IrCo$_{5}$La$_{4}$ (C2/m, monoclinic) | DFT-r2SCAN | mass per unit volume: 8.62 g cm⁻³ | decomposition energy ΔE$_{d}$ (compound minus competing phases): 70 meV per atom | cohesive energy of the solid: 4.81 eV/atom | electronic DOS g(E$_{F}$): 0.62 per eV per atom